* W3MoSi2C6 (No. 156), neutral V_C (site 6 of 6), 48-atom cell, from the pure elements: r2SCAN defect formation energy 0.23 eV
* YHBrI, neutral V_H in a sheet, 36-atom cell, from the pure elements: MACE-MPA-0 (machine-learned potential) defect formation energy 0.85 eV
* Y2NiZn7 (P-4m2), neutral Zn vacancy (site 4 of 5), 30-atom cell, from the pure elements: r²SCAN+rVV10 defect formation energy 0.93 eV
* Sc4CoSb (No. 15), neutral V_Sc (12-fold site), 24-atom cell, from the pure elements: HSE06 (remark: doubtful: it includes the strain energy of another functional's geometry) defect formation energy 2.08 eV
* InCr4CoSe8 (F-43m), neutral Co-on-Se antisite (next to 1 Co and 3 Cr), 28-atom cell, from the pure elements: r2SCAN (remark: doubtful: it includes the strain energy of another functional's geometry) defect formation energy 4.84 eV
* Sc3Te4 (No. 65), neutral V_Sc (site 2 of 2), 28-atom cell, Sc-rich: MACE-MPA-0 (machine-learned potential) defect formation energy 1.57 eV
* V2AlN (P63/mmc), neutral Al vacancy, 32-atom cell, from the pure elements: HSE06 (remark: doubtful: it includes the strain energy of another functional's geometry) defect formation energy 2.54 eV
* Ti3TaRu3Co (P4mm), neutral Ti vacancy (site 1 of 3), 32-atom cell, from the pure elements: SevenNet-l3i5 (machine-learned potential) defect formation energy 2.58 eV
* TiNbAl2 (No. 123), neutral V_Al, 32-atom cell, from the pure elements: HSE06 (remark: doubtful: it includes the strain energy of another functional's geometry) defect formation energy 3.14 eV
* LaZnAl2Si (No. 107), neutral V_La, 25-atom cell, from the pure elements: TPSS (remark: doubtful: it includes the strain energy of another functional's geometry) defect formation energy 3.53 eV
* ZrTiPt2Si2 (No. 115), neutral V_Si (site 2 of 2), 48-atom cell, from the pure elements: vdW-DF-cx (remark: doubtful: it includes the strain energy of another functional's geometry) defect formation energy 4.14 eV
* Sr2CuNi3Sb4 (No. 115), neutral V_Ni (5-fold site), 30-atom cell, from the pure elements: r2SCAN defect formation energy 0.45 eV